First-principles data

- an O vacancy with added H near the interface of amorphous Al2O3 on β-Ga2O3(-201), 0.7 Å into the amorphous Al2O3 from interface 2: HSE06 hybrid DFT (remark: one site in one model; the passivant doesn't stay bonded at the defect; its depth differs with its charge; this method missed its lab check) transition level above valence band of β-Ga2O3 (+3/+1) 3.44 eV